Computed values

At the DFT (r2SCAN) level, Pd13Ge2 (P-1, triclinic) shows an electrons per atom (filled shells, Pd 4d) of 9.3, a band centre from the Fermi level (filled shells, Pd 4d) of -2.55 eV, an electrons per atom (filled shells, Ge 4s) of 1.4, a band centre from the Fermi level (filled shells, Ge 4s) of -9.56 eV, an electrons per atom (filled shells, Ge 4p) of 2.5 and a band centre from the Fermi level (filled shells, Ge 4p) of -4.51 eV.
According to DFT (r2SCAN), Pd2ZrSn (P63/mmc, hexagonal) has an electrons per atom (filled shells, Sn 5p) of 2.9 and a band centre from the Fermi level (filled shells, Sn 5p) of -3.35 eV.
According to DFT (r2SCAN), Ti3FeRh2Al3 (P-62m, hexagonal) has an electrons per atom (filled shells, Al 3p) of 2.4 and a band centre from the Fermi level (filled shells, Al 3p) of -3.44 eV.
At the r2SCAN+U+rVV10 level, MoAs2O7 (P21/c, monoclinic) shows an electrons per atom (filled shells, O 2p) of 4.8 and a band centre from the valence band top (filled shells, O 2p) of -3.20 eV.
At the DFT (r2SCAN) level, K3LaSb2O6 (P-3m1, trigonal) shows an electrons per atom (filled shells, K 3p) of 6.0, a band centre from the valence band top (filled shells, K 3p) of -12.51 eV, an electrons per atom (filled shells, La 5d) of 1.2, a band centre from the valence band top (filled shells, La 5d) of -2.43 eV, an electrons per atom (filled shells, La 4f) of 0.3 and a band centre from the valence band top (filled shells, La 4f) of -1.65 eV.
At the DFT (r2SCAN) level, Zr2Ru3Ga2 (C2/m, monoclinic) shows an electrons per atom (filled shells, Ga 4p) of 2.2 and a band centre from the Fermi level (filled shells, Ga 4p) of -3.41 eV.
At the r2SCAN+rVV10 level, C10H12S4 (P-1) shows an electrons per atom (filled shells, C 2p) of 3.1, an electrons per atom (filled shells, H 1s) of 0.6, a band centre from the valence band top (filled shells, H 1s) of -6.27 eV, an electrons per atom (filled shells, S 3p) of 3.9 and a band centre from the valence band top (filled shells, S 3p) of -5.17 eV.
According to DFT (r2SCAN), HfCu4Sn (F-43m, cubic) has an electrons per atom (filled shells, Hf 5d) of 3.3, a band centre from the Fermi level (filled shells, Hf 5d) of -3.12 eV, an electrons per atom (filled shells, Cu 3d) of 9.7, a band centre from the Fermi level (filled shells, Cu 3d) of -3.81 eV, an electrons per atom (filled shells, Sn 5s) of 1.4 and a band centre from the Fermi level (filled shells, Sn 5s) of -8.64 eV.
At the DFT (r2SCAN) level, SrCuAl (C2/m, monoclinic) shows an electrons per atom (filled shells, Cu 3d) of 9.8, a band centre from the Fermi level (filled shells, Cu 3d) of -3.37 eV, an electrons per atom (filled shells, Al 3p) of 2.9 and a band centre from the Fermi level (filled shells, Al 3p) of -1.81 eV.
At the DFT (r2SCAN) level, La4ScMg5 (P4/mmm, tetragonal) shows an electrons per atom (filled shells, La 5d) of 2.8, a band centre from the Fermi level (filled shells, La 5d) of -1.11 eV, an electrons per atom (filled shells, La 4f) of 0.1, a band centre from the Fermi level (filled shells, La 4f) of -0.63 eV, an electrons per atom (filled shells, Sc 3d) of 2.0 and a band centre from the Fermi level (filled shells, Sc 3d) of -0.89 eV.
At the r2SCAN+U level, LiTlNpCl6 (P-31c, trigonal) shows an electrons per atom (filled shells, Tl 6s) of 2.0, a band centre from the valence band top (filled shells, Tl 6s) of -2.71 eV, an electrons per atom (filled shells, Tl 6p) of 0.6, an electrons per atom (filled shells, Np 6d) of 2.1, an electrons per atom (filled shells, Np 5f) of 3.8 and a band centre from the valence band top (filled shells, Np 5f) of -0.91 eV.
According to r2SCAN+rVV10, C4H14MgN2O10P2 (P21, monoclinic) has an electrons per atom (filled shells, N 2p) of 3.9, a band centre from the valence band top (filled shells, N 2p) of -6.99 eV, an electrons per atom (filled shells, H 1s) of 0.6, a band centre from the valence band top (filled shells, H 1s) of -5.72 eV, an electrons per atom (filled shells, C 2p) of 2.4 and a band centre from the valence band top (filled shells, C 2p) of -5.30 eV.